Simulation summary

At the HSE level, the Ge–Ge complex (Ge(Si)–Ge(Si)) in β-Si3N4 (charge -1, spin 1/2, about C1 symmetry, nucleus: Si with 4 N at 1.66 to 1.74 Å, 3.07 Å from the atom with the most spin) (remark: this charge is never the stable one) shows a net spin on the atom (in its Voronoi cell) of 0.030 electrons, a net s spin on the atom (in its PAW sphere) of 0.004 electrons, a net p spin on the atom (in its PAW sphere) of 0.010 electrons and a net d spin on the atom (in its PAW sphere) of 0.008 electrons.

According to DD-PBE0 on HSE06 geometries, the S–Ge complex (S(Si)–Ge(Si)) in Si (charge +1, spin 1/2, about C3v symmetry, nucleus: Ge with 3 Si at 2.36 Å, part of the defect and with the most spin) has a net spin on the atom (in its Voronoi cell) of 0.294 electrons.

According to DD-PBE0 on HSE06 geometries, Si on Hf's site next to Y on Hf's site in HfSiO4 in I41/amd (charge 0, spin 1/2, about Cs symmetry, nucleus: Si with 4 O at 1.59 to 1.70 Å, 1.7 Å from the atom with the most spin) (remark: a lower, rearranged state exists) has a net spin on the atom (in its Voronoi cell) of -0.006 electrons.

According to r2SCAN on HSE06 geometries, the Sn–Sn complex (Sn(Hf)–Sn(Hf)) in m-HfO2 (charge +1, spin 1/2, about C1 symmetry, nucleus: Sn with 7 O at 2.03 to 2.36 Å, part of the defect, 2.17 Å from the atom with the most spin) has a net spin on the atom (in its Voronoi cell) of -0.006 electrons.

At the HSE level, the complex formed by a vanadium-on-Si substitution and a F-on-C substitution in 4H-SiC in P63mc (4H polytype, charge +3, spin 1/2, on the quasi-cubic site of C and the quasi-cubic site of Si, about C1 symmetry, nucleus: Si with 4 C at 1.85 to 1.95 Å and 1 V at 2.58 Å, 2.58 Å from the atom with the most spin) shows a net spin on the atom (in its Voronoi cell) of 0.007 electrons, a net s spin on the atom (in its PAW sphere) of 0.001 electrons, a net p spin on the atom (in its PAW sphere) of -0.001 electrons and a net d spin on the atom (in its PAW sphere) of 0.003 electrons.

According to PBEsol on HSE06 geometries, Be on Ga's site next to O on As's site in zinc-blende GaAs in F-43m (charge -1, spin 1/2, about Cs symmetry, nucleus: Ga with 3 As at 2.46 Å, with the most spin) (remark: this charge is never the stable one) has a net spin on the atom (in its Voronoi cell) of 0.312 electrons.

According to r2SCAN on HSE06 geometries, Au on Ge's site in diamond-cubic Ge in Fd-3m (at the measured lattice, charge -2, spin 1/2, about Cs symmetry, nucleus: Ge with 3 Ge at 2.41 to 2.46 Å and 1 Au at 2.42 Å, 3.89 Å from the atom with the most spin, mean of 2 alike) (remark: sensitive to the k-mesh) has a net spin on the atom (in its Voronoi cell) of 0.047 electrons.

According to DD-PBE0 on HSE06 geometries, the Zn–Nb complex (Zn(Sn)–Nb(Sn)) in rutile SnO2 in P42/mnm (charge +1, spin 1, about C1 symmetry, nucleus: Sn with 6 O at 2.02 to 2.20 Å, 4.93 Å from the atom with the most spin) has a net spin on the atom (in its Voronoi cell) of -0.006 electrons.

According to r2SCAN on HSE06 geometries, Mg on C's site next to N on C's site in C in Fd-3m (charge +1, spin 1, about C3v symmetry, nucleus: C with 4 C at 1.53 to 1.54 Å, 3.7 Å from the atom with the most spin, mean of 6 alike) has a net spin on the atom (in its Voronoi cell) of 0.010 electrons.

According to HSE, Cl on O's site next to Nb on Zr's site in monoclinic ZrO2 in P21/c (charge +1, spin 1/2, on the O site with 3 Zr at a mean 2.09 Å, about C1 symmetry, nucleus: Zr with 7 O at 2.04 to 2.26 Å, 3.35 Å from the atom with the most spin) has a net spin on the atom (in its Voronoi cell) of 0.006 electrons, a net s spin on the atom (in its PAW sphere) of 0.002 electrons and a net d spin on the atom (in its PAW sphere) of 0.004 electrons.

According to PBEsol on HSE06 geometries, the vacancy–Hf complex (Va(O)–Hf(Y)) in C-type Y2O3 (charge 0, spin 1/2, on the Y site with 6 O at a mean 2.28 Å, about C1 symmetry, nucleus: Hf with 5 O at 2.06 to 2.23 Å, part of the defect, 4.1 Å from the atom with the most spin) has a net spin on the atom (in its Voronoi cell) of 0.051 electrons.

At the r2SCAN on HSE06 geometries level, a Tc-on-Ti substitution in rutile (TiO2) (charge +1, spin 1, about C2 symmetry, nucleus: Tc with 6 O at 1.85 to 2.04 Å, part of the defect and with the most spin) shows a net spin on the atom (in its Voronoi cell) of 1.493 electrons.

At the r2SCAN on HSE06 geometries level, Na on Al's site in α-Al2O3 in R-3c (charge +1, spin 3/2, about C3 symmetry, nucleus: Al with 6 O at 1.83 to 2.00 Å, 1.86 Å from the atom with the most spin, mean of 3 alike) (remark: the ground state is unsure) shows a net spin on the atom (in its Voronoi cell) of -0.004 electrons.

According to r2SCAN on HSE06 geometries, F on O's site next to Ti on Hf's site in HfZrO4 in Pc (polar orthorhombic phase, Hf and Zr in alternate (001) planes, charge +2, spin 1/2, on the O site with 1 Hf and 2 Zr at a mean 2.11 Å, about C1 symmetry, nucleus: Ti with 6 O at 1.88 to 2.11 Å and 1 F at 2.44 Å, part of the defect, 2.1 Å from the atom with the most spin) has a net spin on the atom (in its Voronoi cell) of -0.035 electrons.

At the PBEsol on HSE06 geometries level, O on P's site next to a vacancy of Ga in zinc-blende GaP in F-43m (charge -1, spin 1/2, about C1 symmetry, nucleus: P with 4 Ga at 2.36 to 2.41 Å, 3.97 Å from the atom with the most spin) shows a net spin on the atom (in its Voronoi cell) of 0.040 electrons.

According to r2SCAN on HSE06 geometries, Hf on Al's site next to Zn on Al's site in wurtzite AlN in P63mc (charge -1, spin 1/2, about Cs symmetry, nucleus: N with 4 Al at 1.87 to 1.90 Å, 3.66 Å from the atom with the most spin, mean of 2 alike) has a net spin on the atom (in its Voronoi cell) of 0.037 electrons.

At the r2SCAN on HSE06 geometries level, the P–Al complex (P(Si)–Al(Si)) in Si2N2O in Cmc21 (charge -1, spin 1/2, about C1 symmetry, nucleus: P with 1 O at 1.61 Å and 3 N at 1.71 to 1.89 Å, part of the defect and with the most spin) (remark: this charge is never the stable one) shows a net spin on the atom (in its Voronoi cell) of 0.442 electrons.